Compound	System	Functional	Remark	Result
amorphous indium gallium zinc oxide with an atomic ratio of In:Ga:Zn = 1:1:4	Ga atom (bonded to 4 O; 3.67 Å from the defect) at an O vacancy holding two H (charge 0; as two H on metals; the missing O was bonded to 2 In and 2 Zn; nearest metals In at 2.0 Å, Zn at 2.1 Å, Zn at 2.2 Å, In at 2.9 Å and Ga at 3.1 Å)	LAK on r2SCAN geometries	such values missed their lab check; a learned potential made the glass	⁷¹Ga quadrupole coupling C_Q (eQV_zz/h) -25.5 MHz
bare Cu(111)	Cl atom (in AlCl2; bonded to Al, and to Cu of the surface) of the adsorbed product of the step AlCl3 → AlCl2* + Cl*, coverage 1.14 per nm²	RPBE ΔSCF on r2SCAN+rVV10 geometries	not checked against measurements; the product may have lower forms	ΔBE(Cl 2p3/2) vs. Cl bonded to Al in AlCl3(g) (adsorbate-free surface work function Φ added) -3.19 eV